First-principles data

We ran GGA-PBEsol on MgGa2As2 (space group R-3m) and found that its calculated band gap is 0.0 eV.

We ran GGA-PBE on Sc2In2AlN5 (space group R3m) (+2.4% biaxial strain in the (0001) plane, other dimensions held) and found that its calculated band gap is 1.0 eV.

We ran PET-MAD-S 1.6 (machine-learned potential) on Ag2PbGeSe4 (space group I-4) (remark: without LO-TO splitting) and found that its highest optical phonon frequency at Γ is 246 1/cm.

When hexagonal GaTe (space group P63/mmc) is calculated with PBE+D3(BJ), the min. optical phonon freq. at Γ (imag. as negative) is 18.71 1/cm.